First-principles data

ZnB2O4 (R-3) | DFT-r2SCAN | magnetic moment: 0.00 μB per atom
AuMoO₂F₄ (P-1, #2) | DFT-r2SCAN | magnetic moment: 0.00 μB per atom